low-density amorphous InGaZnO<sub>4</sub> (5.53 g/cm³) with one O atom replaced by N (at an O site originally bonded to Ga at 1.88 Å, Zn at 1.99 Å, Ga at 2.02 Å, In at 2.31 Å, Fermi level at the conduction band minimum, against ½N2 and ½O2) was studied in HISS (remark: a learned potential made the glass; not checked against measurements, and a related check on crystals missed; one site in one model), where its formation energy at charge +1 equals 5.44 eV and its formation energy at charge -1 equals 3.32 eV.
atomic Cl adsorbed on α-cristobalite SiO2(101) with 4.9 Si-H per nm² (coverage 0.61 per nm²) was studied in ωB97M-V//r2SCAN+rVV10 (remark: not checked against measurements; at best metastable, as a reacted form is lower in r2SCAN+rVV10), where its energy of adsorption, negative when adsorption is favorable equals -0.20 eV and its E<sub>ad</sub> referenced to 0.5 Cl<sub>2</sub> equals 1.05 eV.
Within transition-state theory on ωB97M-V//r2SCAN+rVV10, the reaction O-H* + HfCp2Cl2 → O-Hf(C5H5)2Cl* + HCl (HfCp2Cl2 = dichlorobis(cyclopentadienyl)hafnium) on a-HfO<sub>2</sub> (6.7 OH/nm²) (supercell area 1.19 nm², p<sub>gas</sub> = 10 Pa) (remark: not checked against measurements; one patch of a glass that a learned potential made) is found to have an Arrhenius-form activation energy for release of the gaseous product from the surface at 250 °C of 0.37 eV and a log10 k<sub>des</sub> (k<sub>des</sub> in s⁻¹) for the gaseous product at 250 °C of 11.6.
partially Br-substituted Si(100)-(2×1):H (one H per dimer atom, 6.8 H nm⁻² exchanged for Br) (1.18 nm² surface cell) was studied in r2SCAN+rVV10, where its initial mean Bader charge of surface Si later bonded to 1 added Br equals 0.68 e, its Q<sub>Bader</sub> (mean, after modification) of surface Si bonded to 1 added Br equals 0.64 e, its mean Si–Si back-bond length before modification, for back bonds that stay intact, surface Si bonded to 1 of the added Br equals 2.373 Å and its final mean length of surviving Si–Si back bonds at surface Si coordinated by 1 added Br equals 2.374 Å.